Computed values

diffusion of the pair of substitutional Ti and a vacancy on Si sites along the (211) twin boundary in C11b WSi2 was studied in DFT (r2SCAN) (remark: not checked against measurements), where its defect segregation energy with respect to bulk WSi₂ (negative = bound) equals -1.92 eV.